Simulation summary

Within HISS+SOC, La2OS2(0 1 0) (Cmc21) (22.9 Å thick) is found to have a theoretical band gap of 3.22 eV.

Within HISS, Zn3CdSe2Te2(0 1 0) (Cm) (8.4 Å thick) is found to have an electron affinity of 3.39 eV.

InScY2N4(1 0 0) (Pmm2) (11.9 Å thick) was studied in GGA-PBEsol, where its electron affinity equals 2.50 eV.

Within rMS-RPBEl, Pb substituting for Sb in CoZnSb (F-43m) (1 in 8) (remark: doubtful: it includes the strain energy of another functional's geometry) is found to have a substitution energy of 1.14 eV.

NiRu2Mo(1 0 0) (Imm2) (8.1 Å thick) was studied in r²SCAN, where its density of states within about 0.2 eV of the Fermi level equals 1.128 states/eV per atom.

Within HSE, a Cu-on-Ni substitution in AlNi2Sc (Fm-3m) (sublattice concentration 1/16) is found to have a substitution energy of 0.47 eV.

Within GGA-PBEsol, a Mg-on-Sr substitution (6-fold site) in strontium oxyorthosilicate (Sr3SiO5) (P4/ncc) (sublattice concentration 1/12) is found to have a substitution energy of 1.43 eV.

AlRu3Sc2(0 1 0) (Cmmm) (19.7 Å thick) was studied in LDA (remark: doubtful: it includes the strain energy of another functional's geometry), where its surface energy equals 2.34 J/m2.